compound & symmetry & system & functional & remark & result \\
\hline
CdZnS2 & R3m & neutral Cd vacancy, 28-atom cell & PBEsol & - & mean outward shift of the defect site's first shell of neighbours -0.229 Å; largest shift of a host atom 0.304 Å \\
Ta2NbMo4 & Fmm2 & W substituting for Mo (site 3 of 4), 25% W & PBEsol & - & density of states within about 0.4 eV of the Fermi level 0.655 states/eV per atom \\
Au3 Mg2 & P$\bar{3}$m1, No. 164 & (0001) face, 16.8 Å thin film & r2SCAN & doubtful: it includes the strain energy of another functional's geometry & surface energy 0.8 J/m2 \\
In4 S1 Se2 Te1 & Cm, No. 8 & - & HSE06+D3(BJ) & doubtful: it includes the strain energy of another functional's geometry & energy of mixing from In2TeSe and In2SSe in the Cm structure 9.933 meV/atom \\